Task: estimate the RPBE result for the •Ga≡N3 defect near the interface of SiO$_2$ on polar-face Al$_{0.25}$Ga$_{0.75}$N (0.6 Å into the Al0.25Ga0.75N from interface 1, the metal face, (0001), of Al0.25Ga0.75N against SiO2, total charge 0, reaction: Ga• + H2O → Ga-OH + H) (remark: one path at one site in one model; the released atom ends up bonded, not free; the products have a lower arrangement; not checked against measurements).
Answer: E$_{FS}$ relative to neutral DB + H$_2$O(g) 0.14 eV